Computed values

- SrCaCr2O8 (C2/m): SCAN (remark: doubtful: it includes the strain energy of another functional's geometry) formation enthalpy -2.50 eV per atom
- La2Cu3Al (P63/mmc): HSE06 (remark: doubtful: it includes the strain energy of another functional's geometry) formation enthalpy -0.28 eV per atom
- HfZr3S8 (P2/m): r2SCAN+D3(BJ) formation enthalpy -1.88 eV per atom
- La2PtPd2 (Immm): rev-vdW-DF2 (remark: doubtful: it includes the strain energy of another functional's geometry) formation enthalpy -0.87 eV per atom